{"compound": "ZrSn4Se10", "space_group": "P-3m1", "system": "neutral Se vacancy (site 4 of 5), 45-atom cell", "method": "r2SCAN+D3(BJ)", "mean outward NN displacement Δr around the defect [Å]": 0.086, "maximum host-atom displacement [Å]": 0.536}